Simulation summary

orthorhombic AgBiSnS4 (Imma); r²SCAN+rVV10 shifted to the HSE06 gap; calculated energy difference ΔE (absorption onset minus band gap): 0.91 eV; direct absorption onset at α = 10 μm⁻¹: 2.10 eV; direct absorption coefficient at 589 nm: 10 per μm; maximum theoretical PV efficiency for a 0.5-micrometer-thick absorber (direct absorption only): 10.2 %
monoclinic Li3PmTb2Se6 (C2/m); r²SCAN shifted to the HSE06 gap (remark: 4f levels left out); calculated energy difference ΔE (absorption onset minus band gap): 1.09 eV; direct absorption onset at α = 10 μm⁻¹: 3.41 eV; direct absorption coefficient at 589 nm: 0.00 per μm; maximum theoretical PV efficiency for a 0.5-micrometer-thick absorber (direct absorption only): 1.4 %